Simulation summary

Cu substituting for Si at the (011) twin boundary in MnP-type NiSi, substituting for Si 2.0 Å from the boundary plane, one solute atom per 0.66 nm² | r2SCAN (remark: not checked against measurements) | solute binding energy relative to a substitutional site in bulk NiSi, negative if bound: 0.10 eV